We ran DFT (r2SCAN) on Cu3ZrF13 (No. 8) and found that its V/N is 13 Å^3/atom.
When CsAgRu2O6 (No. 162) is calculated with r2SCAN+rVV10, the V/N is 17 Å^3/atom.
We ran rev-vdW-DF2 on SiBrF3 (No. 160) and found that its V/N is 23 Å^3/atom.
When CaSi3 (I4/mmm) is calculated with DFT (r2SCAN), the V/N is 19 Å^3/atom.
We ran DFT (r2SCAN) on HfTa4C5 (tetratantalum hafnium pentacarbide) (No. 12) and found that its V/N is 11 Å^3/atom.
When TiSnF8 (No. 65) is calculated with r2SCAN+rVV10, the V/N is 12 Å^3/atom.
When TaV2ReB8 (No. 191) is calculated with DFT (r2SCAN), the V/N is 8 Å^3/atom.
When Sr3P2 (P-3m1) is calculated with r2SCANh, the V/N is 32 Å^3/atom.